Computed values

At the r²SCAN shifted to the HSE06 gap level, TmZn3P3 (space group P63/mmc) shows a n(E ⊥ c) at 589 nm of 3.89 and a refractive index nc at 589 nm of 3.92.

According to r²SCAN+rVV10, Pb4MnS5 (space group I4) has an effective hole mass parallel to the ab plane of 0.47 m₀ and a mh* along c of 0.84 m₀.

At the r2SCAN level, Pd6BeSb2 (space group P-62m) shows a N_4d(EF) of Pd in states/(eV·Pd atom) of 0.17, a N_5s(EF) of Sb in states/(eV·Sb atom) of 0.070 and a N_5p(EF) of Sb in states/(eV·Sb atom) of 0.32.

According to r²SCAN shifted to the HSE06 gap, BaLa2Ti3O10 (space group Cmcm) has an E_onset (direct absorption, α = 1/μm) of 4.12 eV, a calculated onset energy in excess of the band gap Eg of 0.51 eV, an E_onset (direct absorption, α = 10/μm) of 4.73 eV, a direct contribution to the absorption coefficient at 589 nm of 0.00 per μm and a photovoltaic efficiency limit of a 0.5 μm film from direct optical transitions of 0.1 %.